GeO2S2Si in #5, +2.25% shear strain between [010] and [100] by GGA-PBEsol → average nearest-neighbour interatomic distance 1.856 angstrom, shortest Ge–X distance (X in the first shell) 1.749 angstrom, longest Ge bond length in the first coordination shell 2.234 angstrom
C2TaV in #166, +2.25% uniaxial strain along [0001], other dimensions held by GGA-PBE → average nearest-neighbour interatomic distance 2.167 angstrom, shortest V–X distance (X in the first shell) 2.150 angstrom, longest V bond length in the first coordination shell 2.150 angstrom
C3Hf4N in #166, +2.4% biaxial strain in the (11-20) plane, other dimensions held by GGA-PBEsol → average nearest-neighbour interatomic distance 2.293 angstrom, shortest C–X distance (X in the first shell) 2.270 angstrom, longest C bond length in the first coordination shell 2.388 angstrom
Br2InP2V in #187, -3% uniaxial strain along [1-100], other dimensions held by PBE+D3(BJ) → average nearest-neighbour interatomic distance 2.596 angstrom, shortest V–X distance (X in the first shell) 2.364 angstrom, longest V bond length in the first coordination shell 2.374 angstrom
Cl3Mn, two-dimensional (2D) nanosheet by GGA-PBE → average nearest-neighbour interatomic distance 2.318 angstrom, thickness between the outermost atoms 2.665 angstrom, a-axis lattice constant 6.202 angstrom, average of the 6 shortest interatomic distances from the Mn site 2.393 angstrom
Cs2F2H2Mg in #139, +3% uniaxial strain along [001], other dimensions held by GGA-PBEsol → average nearest-neighbour interatomic distance 2.296 angstrom, shortest Mg–X distance (X in the first shell) 1.965 angstrom, longest Mg bond length in the first coordination shell 2.104 angstrom
Hf4S4SeTe3, two-dimensional (2D) nanosheet by LDA → average nearest-neighbour interatomic distance 2.596 angstrom, thickness between the outermost atoms 3.223 angstrom, a-axis lattice constant 7.350 angstrom, mean first-shell distance at the Hf site 2.620 angstrom
CoPdSi2 in #4, -4.5% biaxial strain in the (001) plane, other dimensions held by GGA-PBEsol → average nearest-neighbour interatomic distance 2.307 angstrom, shortest Pd–X distance (X in the first shell) 2.363 angstrom, longest Pd bond length in the first coordination shell 2.831 angstrom
B2C2Ge3Zn3 in #187, on the lattice of Hg3B2Ge3C2 by GGA-PBE → average nearest-neighbour interatomic distance 2.149 angstrom, mean first-shell distance at the Zn site 3.245 angstrom
TaNbN2 in Pmm2, +2% biaxial strain in the (010) plane, other dimensions held by GGA-PBE → average nearest-neighbour interatomic distance 2.260 angstrom, shortest Nb–X distance (X in the first shell) 2.268 angstrom, longest Nb bond length in the first coordination shell 2.303 angstrom
Li4BaN2 in I41/amd, +1% biaxial strain in the (110) plane, other dimensions held by GGA-PBEsol → average nearest-neighbour interatomic distance 2.108 angstrom, shortest Li–X distance (X in the first shell) 1.931 angstrom, longest Li bond length in the first coordination shell 2.270 angstrom
MgAl in R-3m, on the lattice of InAl by GGA-PBEsol → average nearest-neighbour interatomic distance 3.057 angstrom, average of the 12 shortest interatomic distances from the Mg site 3.098 angstrom
VCrMo2N4 in P-3m1, -3.6% biaxial strain in the (0001) plane, other dimensions held by GGA-PBE (remark: doubtful) → average nearest-neighbour interatomic distance 2.041 angstrom, shortest N–X distance (X in the first shell) 1.999 angstrom, longest N bond length in the first coordination shell 2.138 angstrom
S4SnW in #187, +2.4% biaxial strain in the (0001) plane, other dimensions held by PBE+D3(BJ) → average nearest-neighbour interatomic distance 2.526 angstrom, shortest S–X distance (X in the first shell) 2.481 angstrom, longest S bond length in the first coordination shell 2.572 angstrom
Ag3Au in #221, on the lattice of AuZn3 by GGA-PBEsol → average nearest-neighbour interatomic distance 2.744 angstrom, average of the 12 shortest interatomic distances from the Ag site 2.744 angstrom
Mo2SSe7V2 in #156, on the lattice of Nb2Mo2SSe7 by rev-vdW-DF2 → average nearest-neighbour interatomic distance 2.511 angstrom, average of the 6 shortest interatomic distances from the V site 2.482 angstrom
27R-SiC in R3m, +2% uniaxial strain along [1-100], other dimensions held by GGA-PBEsol → average nearest-neighbour interatomic distance 1.896 angstrom, shortest C–X distance (X in the first shell) 1.894 angstrom, longest C bond length in the first coordination shell 1.911 angstrom
Si6TaWZr in #3, +1.5% uniaxial strain along [010], other dimensions held by GGA-PBEsol → average nearest-neighbour interatomic distance 2.582 angstrom, shortest W–X distance (X in the first shell) 2.588 angstrom, longest W bond length in the first coordination shell 2.818 angstrom
InO3Sc in #12, on the lattice of InGaO3 by r²SCAN → average nearest-neighbour interatomic distance 2.003 angstrom, average of the 6 shortest interatomic distances from the Sc site 2.099 angstrom
Cr2OTeCl2 in Pmm2, on the lattice of Cr2OTeBr2 by rev-vdW-DF2 → average nearest-neighbour interatomic distance 2.259 angstrom, average of the 2 shortest interatomic distances from the Cl site 2.361 angstrom
CGa2S in #156 by GGA-PBE (remark: doubtful) → average nearest-neighbour interatomic distance 2.108 angstrom, mean first-shell distance at the Ga site 2.053 angstrom
GeNi4Si3 in #6, +2.25% shear strain between [100] and [001] by GGA-PBE → average nearest-neighbour interatomic distance 2.305 angstrom, shortest Si–X distance (X in the first shell) 2.273 angstrom, longest Si bond length in the first coordination shell 2.754 angstrom
Co2Fe3Ni in #123, +1.8% shear strain between [100] and [001] by r²SCAN → average nearest-neighbour interatomic distance 2.436 angstrom, shortest Co–X distance (X in the first shell) 2.431 angstrom, longest Co bond length in the first coordination shell 2.858 angstrom
SeSn4Te3, two-dimensional (2D) nanosheet, on the lattice of Ge4Te3Se by GGA-PBE → average nearest-neighbour interatomic distance 2.942 angstrom, thickness between the outermost atoms 3.561 angstrom, mean first-shell distance at the Sn site 3.028 angstrom